Computed values

When double perovskite InBa₂SbO₆ (ISPIN = 1) is calculated with r2SCAN, the formation enthalpy is -2.41 eV per atom. When orthorhombic MgH₅B (P2₁2₁2₁) is calculated with DD-RSH-CAM, the calculated electronic band gap is 9.57 eV.